compound	symmetry	system	method	remark	result	measured
VAsBr	P3m1	sheet, 1 layer	LDA (VWN)	-	net magnetic moment μ 0.3 μ_B/atom	-
OsSbSe	P21/c	(100) surface, 11.7 Å film	GGA-PBE	-	electron affinity 4.5 eV	-
Be2YNbSi2	P-3m1	-	GGA-PBE	-	V/N 15 A^3/atom	-
CdMg	P3m1	neutral V$_{Cd}$ (site 3 of 3), 24-atom cell, Mg-rich growth conditions	GGA-PBE	doubtful	defect formation enthalpy ΔH$_{f}$ 0.6 eV	-
stishovite (SiO$_{2}$)	P4$_{2}$/mnm	(110) surface plane, thickness t = 5.9 Å	HSE06@PBE	-	valence band maximum below the vacuum level 9.5 eV	SiO2 (amorphous): ionisation energy 9.4 eV
In$_{2}$PSb	R3m	S$_{P}$, doped with 25% sulfur	MS2	-	D(E) averaged from about 0.4 eV below to about 0.4 eV above E$_{F}$ 0.145 states/eV per atom	-
AlGa$_{3}$N$_{2}$P$_{2}$(010) surface	Cm	thickness t = 3.5 Å	LDA	-	electron affinity 3.5 eV	-
CdHgZn3S5	R3m	-	GGA-PBEsol	-	enthalpy of formation -0.6 eV atom⁻¹	-
In$_{2}$TeSe	-	2D sheet	r2SCAN+D4	doubtful	valence band maximum below the vacuum level 5.8 eV	-
Sc3InN4	P-43m	-	SCAN	-	V/N 15 A^3/atom	-
BiSi$_{2}$NbO$_{8}$	I-4m2	silicon-site vanadium (site 1 of 2), sublattice concentration 1/6	GGA-PBE	-	length of lattice vector a 6.928 Å; unit-cell edge length c 6.050 Å; avg. dopant–NN distance (4 neighbors) 1.746 Å; volume change per atom 1.993 %	-
rocksalt ZrN(001) surface	-	thickness t = 4.6 Å	PW91	-	electron work function 1.7 eV	ZrN (Fm-3m): work function 3.9 eV
Cd$_{2}$Zn$_{2}$Mg$_{2}$SSe$_{5}$	P3m1	-	HSE	-	theoretical VBM–CBM gap 2.0 eV	-
TiGe$_{2}$O$_{6}$	C2	-	SevenNet-l3i5+D3(BJ) (machine-learned potential)	-	elastic Debye temperature θ$_{D}$ 281.9 K	-
CsPbBr3	I4/mcm	neutral Br vacancy (6-fold site), 30-atom cell, from the pure elements	GGA-PBE	doubtful: it includes the strain energy of another functional's geometry	defect formation enthalpy ΔH$_{f}$ 3.3 eV	-
CsCl-type FeTi(110) surface	-	thickness t = 8.2 Å	GGA-PBEsol	-	theoretical VBM–CBM gap 0.0 eV	bulk FeTi (CsCl type, Pm-3m): band gap 0 eV (a metal, no gap)
Mo$_{4}$Se$_{5}$S$_{3}$	Cm	2D sheet, number of layers: 1	LDA	doubtful	electron affinity 4.3 eV	-
NiSi(010) surface	Pmmn	thickness t = 6.6 Å	LDA	doubtful: it includes the strain energy of another functional's geometry	surface energy 2.2 J/m^2	-
defect chalcopyrite Ga$_{2}$CdSe$_{4}$	I-4	neutral V$_{Cd}$, +3% biaxial strain in the (001) plane, 35-atom supercell	GGA-PBEsol	-	average outward displacement of the defect's nearest neighbors -0.255 Å; max. displacement of host atoms 0.306 Å	-
GeSi$_{5}$N$_{8}$	Pm	C$_{N}$ (site 7 of 8), doped with 12.5% carbon	r²SCAN	-	total magnetization of the cell 1 μB; largest on-site spin moment 0.381 μB	-
Cd$_{4}$S$_{3}$Se	Amm2	-	GGA-PBE	-	enthalpy of formation -0.6 eV atom⁻¹	-
Ag$_{4}$SO	P-43m	-	r2SCAN0+D4	-	theoretical VBM–CBM gap 2.9 eV	-
SrHfSb6	P4/mmm	-	LDA	-	V/N 26 A^3/atom	-
Pt$_{3}$GeSi	Cmcm	-	GGA-PBEsol	-	D(E) averaged from about 0.4 eV below to about 0.4 eV above E$_{F}$ 0.322 states/eV per atom	-
Ag$_{3}$Co$_{3}$Sb$_{2}$	P4mm	-	r2SCAN+rVV10	-	D(E) averaged from about 0.4 eV below to about 0.4 eV above E$_{F}$ 0.525 states/eV per atom; electron spin polarization in an energy window around E$_{F}$ -50.80 %; largest on-site spin moment 2.048 μB	-
KO	P-62m	-	LDA	-	enthalpy of formation -1.5 eV atom⁻¹	K2O2 (Cmce): formation enthalpy -495.8 kJ/mol (298 K)
Fe$_{2}$LaAsN(100) surface	Cmcm	thickness t = 7.7 Å	GGA-PBEsol	doubtful	mean nearest-neighbour distance 2.035 Å; slab thickness between the outermost nuclei 5.875 Å; minimum atomic pair distance r$_{min}$ 1.704 Å	-
FeB-type LaSi(010) surface	Pnma	thickness t = 8.0 Å	GGA-PBE	-	electron work function 2.9 eV	-
Bi4S3Te3	Cm	sheet, 1 layer	PBE+D3(BJ)	doubtful	electron affinity 4.3 eV	-
AgLaO$_{2}$	R-3m	Ce$_{La}$, sublattice concentration 1/7	GGA-PBE	-	substitution energy 0.3 eV	-
MoW$_{4}$	R-3m	molybdenum-site vanadium, sublattice concentration 1/7	GGA-PBEsol	-	D(E) averaged from about 0.4 eV below to about 0.4 eV above E$_{F}$ 0.504 states/eV per atom	-
calcite-type AlBO3	-	Zn substituting for B, 1 in 8	GGA-PBEsol	-	length of lattice vector a 4.541 Å; unit-cell edge length c 13.73 Å; avg. dopant–NN distance (3 neighbors) 1.781 Å; volume change per atom 2.898 %	-